regular Si-Si bond with added OH near the interface of SiO2 on Si(001) (model 2), 1.9 Å from interface 1 on the Si side
functional: DFT-HSE06
remark: one site in one model; shallow levels aren't counted; a lower structure may be missing
stable charge across the gap of Si: 1 e

B_Si near the Si4O5N2/Si(001) interface, 7.7 Å from interface 1 on the Si side
functional: TASK
remark: one site in one model; shallow levels aren't counted
stable charge across the gap of Si: -1 e

O interstitial near the Si(001) interface with Al2O3, 0.7 Å into the Si from interface 2, the lower (001) face of Si against Al2O3, bonded to 2 Si at charge 0
functional: TASK
remark: one site in one model; shallow levels aren't counted
stable charge across the gap of Si: 0.00 e

interstitial O near the interface of Si2N2O on Si(001), 2.6 Å into the amorphous Si2N2O from interface 2, bonded to 3 Si at charge 0, bonded to 3 Si at charge -2
functional: DFT-r2SCAN
remark: one site in one model; shallow levels aren't counted
stable charge across the gap of Si: 0.00 e

an O vacancy near the interface of HfSiO4 on Si(001), 4.4 Å into the amorphous HfSiO4 from interface 2, the lower (001) face of Si against HfSiO4, at a site bonded to 1 Hf + 2 Si
functional: HISS
remark: one site in one model; shallow levels aren't counted; includes a wider rearrangement of the stack
stable charge across the gap of Si: 0.00 e